Pnnm FeP2(010) on Fm-3m PbSe(111); r2SCAN+rVV10; ideal work of separation: 0.478 J/m2; shortest interfacial contact distance: 2.82 Å; interface dipole potential: 1.22 eV
cubic TiW(100) [bcc (100)]/cubic RuAl(100) stack; r2SCAN+rVV10; ideal work of separation: 6.00 J/m2; shortest interfacial contact distance: 2.22 Å; work function difference (TiW minus RuAl): -0.547 eV
Zn on Ga2AsP(110); r2SCAN with HSE06 band edges (remark: this method failed a lab check: a barrier's change between two contacts on one III–V crystal; this method failed a lab check: a barrier's change between two nitrides or other such compounds on Si or Ge); E_c − E_F at the interface: 1.14 eV; E_F − E_v at the interface: 0.667 eV
orthorhombic ZrSi(001)/rhombohedral Bi(011̄2) stack, fit 3; r2SCAN+rVV10; ideal work of separation: 1.34 J/m2; shortest interfacial contact distance: 2.84 Å; work function difference (ZrSi minus Bi): -0.539 eV
CuAu-type NbIr(110)/cubic Ca(100) stack, fit 3; r2SCAN+rVV10; ideal work of separation: 2.19 J/m2; shortest interfacial contact distance: 2.73 Å; work function difference (NbIr minus Ca): 1.74 eV
MoSeS on PbI2; r2SCAN+rVV10 with HSE06 band edges (remark: this method failed a lab check: barrier for holes); hole barrier from PbI₂ into MoSeS: -0.505 eV
BAs(001) contacted by ZrN; r2SCAN with HSE06 band edges (remark: this method failed a lab check: a barrier's change between two contacts on one III–V crystal; this method failed a lab check: a barrier's change between two nitrides or other such compounds on Si or Ge); E_c − E_F at the interface: 1.72 eV; E_F − E_v at the interface: 0.0438 eV
tetragonal InGaSb₂(001) [zincblende (100)]/trigonal Te(101̄0); r2SCAN+rVV10 with HSE06 band edges; hole barrier from InGaSb₂ into Te: 0.379 eV; electron barrier from Te into InGaSb₂: 0.0794 eV